DFT results

Mg₂CoGe [P6₃/mmc, No. 194]
functional: r2SCAN
plasma frequency: 4.21 eV
rms Fermi velocity: 6.46 ×10⁵ m/s
resistivity times mean free path: 18.5 ×10⁻¹⁶ Ω m²
lowest plasma frequency: 0.75 eV
highest plasma frequency: 5.13 eV
resistivity times mean free path along best axis: 12.5 ×10⁻¹⁶ Ω m²